Calculated properties

amorphous SiO2 with 2.1 OSiMe3 and 2.1 OH per nm², etch step (*O)3Si(OSi(CH3)3) + H2O(g) → (*O)3Si(OH) + Si(CH3)3(OH)(g) (H2O replacing OSi(CH3)3), at the Si that starts bonded to O at 1.59, O at 1.61, O at 1.65 and O at 1.65 Å, whose 1.59 Å bond breaks, 1.45 nm² cell by RPBE//r2SCAN+rVV10 (remark: r2SCAN+rVV10 missed its lab check on barriers; one patch of a glass that a learned potential made; one site of one small amorphous model) → ΔE‡ relative to the adsorbed reactants 1.18 eV, saddle-point energy relative to the separated-reactant asymptote 1.33 eV, reverse activation energy relative to the adsorbed products 1.39 eV, effective barrier (largest energy rise from an earlier to a later state along the pathway, including desorption) 1.33 eV
amorphous indium gallium oxide with an atomic In:Ga ratio of 1:1, In atom (bonded to 5 O; 3.56 Å from the defect) at interstitial H (charge +1; as a hydroxyl; nearest metals In at 2.6 Å, In at 2.6 Å, In at 3.0 Å, In at 3.4 Å and In at 3.4 Å) by DFT-r2SCAN (remark: not checked against measurements; a learned potential made the glass; without the cell's charged background, about 0.2 eV higher per unit of positive charge; with the core hole its sign may differ) → initial-state indium 1s core-electron binding energy minus its mean value in the film without defects -0.64 eV, In 1s BE shift (initial state only, same atom, defective minus pristine) 0.03 eV
SiGe (space group F-43m) doped with 7.3×10²⁰ cm⁻³ Se occupying 3.12% of the Si sublattice, long-range-ordered alloy, periodic impurities in the neutral charge state, lattice vectors from r2SCAN before doping, defect point group -43m, SOC off by HSE06 on r2SCAN geometries (remark: not checked against measurements; its carriers are neither clearly free nor bound) → theoretical HOMO–LUMO gap of the doped supercell over the sampled k-points 0.161 eV
InGaZnO4 (amorphous), reaction Zn-O + HBr → Zn-Br + H-O of one molecule with one Zn-O bond, at one 1.97 Å bond picked for a low product, with the attacked Zn bonded to 4 O, and the leaving O to 2 Zn and 2 In at angles of 84°, 113° and 166° to the bond, before the molecule comes by r2SCAN+rVV10 (remark: a learned potential made the glass) → Bader charge on the attacked Zn atom 1.29 e, Bader charge of the leaving oxygen -1.28 e